Calculated properties

With r²SCAN+rVV10 with HSE06 band edges, we obtain for the point defect Ca_Al in ordered AlSb₀.₇₅As₀.₂₅ (P4̄3m) (ordered alloy, chemical potentials referenced to the elemental phases) (remark: not checked against measurements) a formation energy for EF in the middle of the band gap of 0.04 eV and a stable charge state q at midgap EF of -1 e. Calculations on Bi on Al's site in cubic AlSb (with the pure elements as reservoirs) with rev-vdW-DF2 with HSE06 band edges (remark: not checked against measurements) yield a formation energy for EF in the middle of the band gap of 1.74 eV and a stable charge state q at midgap EF of 0.00 e.